| formula | case | functional | remark | work function of the bare surface [eV] |
|---|---|---|---|---|
| bare Ir(111) | ordered monolayer of the amine C18H39N (R-NH2 → RNH2*, R = octadecyl), 5.24 molecules per nm², 1 per cell | optB88-vdW on rev-vdW-DF2 geometries | not checked against measurements; noisy by about 0.05 eV | 5.77 |